| formula | space group | functional | result |
|---|---|---|---|
| NaOsH2Cl8 | C2/m, no. 12 | r2SCAN+rVV10 | Os quadrupolar coupling magnitude 152 MHz; highest Os NQR frequency 79.1 MHz |
| PdAg4Au | C2/m | r2SCAN meta-GGA | Au quadrupolar coupling magnitude 112 MHz; highest Au NQR frequency 56.2 MHz |
| BaAuSe3 | P21/m, no. 11 | r2SCAN+rVV10 | Au quadrupolar coupling magnitude 372 MHz; highest Au NQR frequency 205 MHz |
| Pd2Ag8Au | C2/m, no. 12 | r2SCAN meta-GGA | Au quadrupolar coupling magnitude 12.0 MHz; highest Au NQR frequency 6.19 MHz |
| EuIrIn4 | Cmcm, no. 63 | r2SCAN meta-GGA | Ir quadrupolar coupling magnitude 145 MHz; highest Ir NQR frequency 82.3 MHz |
| Zr3Ir2CuAl3 | P-62m | r2SCAN meta-GGA | Ir quadrupolar coupling magnitude 874 MHz; highest Ir NQR frequency 437 MHz |
| SrAuAl2 | Cmcm | r2SCAN meta-GGA | Au quadrupolar coupling magnitude 141 MHz; highest Au NQR frequency 78.6 MHz |
| LaAu3Al | P63/mmc, no. 194 | r2SCAN meta-GGA | Au quadrupolar coupling magnitude 287 MHz; highest Au NQR frequency 145 MHz |